A neutral Sn vacancy defect (Vac_Sn) (site 2 of 3) in ordered Sn0.5Ge0.5 (space group P-1) (24 atoms per supercell) was studied in optPBE-vdW, where its DOS near E_F (about ±0.4 eV) equals 0.149 states/eV per atom.